Computed values

formula	system	method	remark	decadic logarithm of the uptake rate ratio r(Ru(0001))/r(SiO₂) at 250 °C	decadic logarithm of the uptake rate ratio r(Ru(0001))/r(SiO₂) at 350 °C
clean (0001) surface of ruthenium in comparison with amorphous SiO₂ bearing 4.1 OH per square nanometer	initial uptake of (2,4-dimethylpentadienyl)(ethylcyclopentadienyl)ruthenium after the inhibitor 3-hexyne (100 Pa; a full layer wherever it stays), precursor gas at 10 Pa	transition-state theory on r2SCAN+rVV10 (no better than guessing on published processes)	this method missed its lab check on sticking probabilities; first steps on ideal surfaces, not a film's selectivity; one patch of a glass that a learned potential made; the slab has a lower form; this approach missed its lab check on selectivity; uptake on Ru(0001) is rough; uptake on SiO2 is rough	-11.1	-10.3